[r2SCAN+rVV10] (0001)-oriented SiC (4H polytype) with one OH bonded to each uppermost silicon atom, band of the O-H stretch of hydrogen-bonded OH bonded to Hf and Si (the lower in wavenumber of 2 such; one mode per cell) at the reacting site after the step O-H* + Hf(NMe2)4 → O-Hf(NMe2)3* + HNMe2, 1.0 nm² cell (remark: an idealized termination; the product may have lower forms; rough for a hydrogen-bonded group): band position with Morse anharmonic correction = 3214 cm^-1
[HISS] interstitial H near the interface of nitrided SiO2 on Si0.75Ge0.25(110) strained to Si, 9.5 Å into the Si0.75Ge0.25 from interface 1, bonded to 2 Si at charge +1, bonded to 1 Si at charge -1, Fermi level at the VBM of Si0.75Ge0.25, against H2 molecules (remark: one site in one model; not checked against measurements): E_form(q = +1) = 0.89 eV, E_form(q = 0) = 1.85 eV, E_form(q = -1) = 2.40 eV
[rev-vdW-DF2] the reaction Ir(CH2CHCH2)(CO)3* → Ir(CH2CHCH2)(CO)2* + CO* on Ir(211) precovered with 2.2 CH2CHCH2 per nm², 1.82 nm² cell (remark: this method missed its lab check on clean surfaces' barriers; it may split as it lands): barrier height from the adsorbed reactant to the transition state = 0.24 eV
[r²SCAN] amorphous multicomponent oxide with In, Ga and Zn cations in a mole ratio of 2:1:3, Zn atom (bonded to 5 O; 3.41 Å from the defect) at an O vacancy (charge +2; the missing O was bonded to 1 In, 1 Ga and 2 Zn; nearest metals Zn at 2.1 Å, Zn at 2.3 Å, In at 2.4 Å, Ga at 2.4 Å and Zn at 3.3 Å) (remark: such values missed their lab check; a learned potential made the glass): nuclear quadrupole coupling constant C_Q of ⁶⁷Zn = 25.7 MHz, asymmetry parameter of the nuclear quadrupole interaction = 0.42
[GGA-PBEsol] hydroxylated α-cristobalite SiO2(101) (single silanols, 4.9 OH/nm²), band of the Si-O stretch of OH bonded to Si (mixed with the bend of OH bonded to Si; motion of the slab's own bonds; 8 modes per cell) at the reacting site before the step O-H* + SiPh(OMe)3 → O-SiPh(OMe)2* + MeOH, 1.6 nm² cell (remark: not checked against measurements): infrared intensity per cell for polarization perpendicular to the surface = 510 km/mol
[PBE0-D3(BJ)/SMD//B3LYP-D4] aqueous-phase Si–O bond-breaking reaction between H3PO4 and Si(OH)3-OH, 6 further explicit waters, etchant at 1 mol/L, associative path (remark: this method missed its lab check; the change with temperature is unreliable): log₁₀(k_TST/s⁻¹) per bond (80 °C, [etchant] = 1 M) = 1.7, log₁₀(k_TST/s⁻¹) per bond (160 °C, [etchant] = 1 M) = 1.8
[PBEsol + Kubo-Greenwood] amorphous Ru24Ta36C40 (a-Ru24Ta36C40), melt-quenched, atoms at rest (remark: the same calculation in r2SCAN missed its lab check on glasses; some light atoms bonded to each other; one sample is partly crystalline; a learned potential made the glass): residual resistivity = 202 micro-ohm cm
[r2SCAN with a full core hole] a-GaZnO (Ga:Zn = 2:1), O atom (neighbours Ga at 1.82 Å (which has 4 O), Ga at 1.88 Å (4 O), Zn at 1.99 Å (4 O)), defect-free, quenched sample 6, 1 eV broadening, energy scale calibrated to ZnO's measured peak (remark: not checked against measurements; a learned potential made the glass): O K-edge XAS peak cross-section (1st of 3 peaks) = 1.34 Mb, maximum cross-section σ_max of O K-edge absorption peak 2 of 3 = 0.79 Mb, O K-edge NEXAFS cross section at the 3rd of 3 maxima = 0.65 Mb
[collision theory for hard spheres 5 Å across] homogeneous gas reaction in which Nb(CH3)2F3 and Al(CH3)3 swap ligands to yield Nb(CH3)3F2 and Al(CH3)2F (remark: not checked against measurements; no saddle was found, and the real rate may be far lower): log10 of an upper limit on the rate constant (cm³ molecule⁻¹ s⁻¹) at 100 °C in the high-pressure limit = -9.5, log10 of an upper limit on the rate constant (cm³ molecule⁻¹ s⁻¹) at 200 °C in the high-pressure limit = -9.5, log10 of an upper limit on the rate constant (cm³ molecule⁻¹ s⁻¹) at 300 °C in the high-pressure limit = -9.4, log10 of an upper limit on the rate constant (cm³ molecule⁻¹ s⁻¹) at 400 °C in the high-pressure limit = -9.4
[optB88-vdW//rev-vdW-DF2] reaction Ru(CH2CHCHCH2)(PhEt)* → Ru(CH2CHCHCH2)* + PhEt* on Ru(10-15) precovered with 5.9 O per nm², 1.69 nm² cell, PhEt: ethylbenzene (remark: the same calculation in rev-vdW-DF2 missed its lab check on clean surfaces' barriers; the layer rearranges into a higher form than its reference, and a lower one may exist; the search may have missed a lower arrangement of the layer; a lower path, on which other bonds change too, may exist; the clean surface's value is doubtful; only an estimate, as no saddle converged): coverage-induced shift of the transition-state energy from its clean-surface value, both relative to the gas phase = 1.77 eV
[r2SCAN-D4//rev-vdW-DF2] solid Fe(C5H4F)2 (C5H4F has SMILES Fc1cc[cH-]c1), molecular crystal, space group P21/c, 4 formula units per primitive cell (remark: the same calculation in rev-vdW-DF2 missed its lab check on differences between like compounds): magnitude of the static lattice energy (vibrations neglected) = 83.6 kJ/mol, subl. enthalpy (298 K) = 77.7 kJ/mol, D4 term of the sublimation energy excluding zero-point and thermal effects = 47.4 kJ/mol
[r2SCAN+rVV10] hydrogen-terminated silicon (111) with one Si-H bond per top-layer atom, etch step (*Si)SiBr3 + HBr(g) → *SiH + SiBr4(g) (HBr breaking the last Si-Si back bond; once the site has reacted with 2 HBr), 1.15 nm² cell (remark: not checked against measurements; may include the relief of strain in an etched pit): E_rxn (non-interacting products minus non-interacting reactants) = -1.29 eV, reaction energy from separated reactants to adsorbed products = -1.70 eV, E_des of the gaseous product = 0.40 eV
[optB88-vdW//rev-vdW-DF2] NiCp(NO) adsorbed on Si-terminated NiSi2(111) precovered with 7.8 Cl per nm², 1.15 nm² cell (remark: the same calculation in rev-vdW-DF2 missed its lab check on clean surfaces; an adsorbed state may be short-lived): adsorption energy E_ads (negative = bound) = -0.46 eV
[DD-RSH-CAM] 1T-HfS2 in P-3m1, No. 164, Ag atom occupying a Hf lattice site (remark: less sure for a partly filled d or f shell; a lower state may be missing): E(−1/−2) - E_VBM = 0.91 eV, E_CBM - E(−1/−2) = 1.16 eV, E(−2/−3) - E_VBM = 1.57 eV, E_CBM - E(−2/−3) = 0.50 eV
[HSE06-D3(BJ)//r2SCAN+rVV10] bare β-Ga2O3(010), etch step PF3(g) → F (on 2 Ga) + PF2 (on 1 Ga and 1 O), with the surface's Ga-O parted (PF3 breaking its P-F bond), 1.37 nm² cell (remark: the surface is metastable, as it has a lower form): calculated thin-slab energy gap before the reaction step, taking surface states into account = 3.06 eV, pre-reaction highest occupied energy level of the slab with respect to vacuum = -7.21 eV, position of the slab's lowest empty level prior to reaction, with the vacuum level set to zero = -4.16 eV, calculated thin-slab energy gap with the products still on the surface, taking surface states into account = 3.06 eV
[PBE0-D3(BJ)/SMD//B3LYP-D4] cleavage of the Si–Si bond in the Si cluster model Si(SiH3)(OH)2-SiH3 by aqueous OH⁻, 4 further explicit waters, etchant at 1 mol/L, associative path (remark: this method missed its lab check; in ωB97M-V/SMD it lies below a neighboring minimum, so is no barrier from that side): Gibbs free energy ΔG at 25 °C of the second transition state, in which the Si–Si bond breaks, referenced to infinitely separated reactants = 15.6 kJ/mol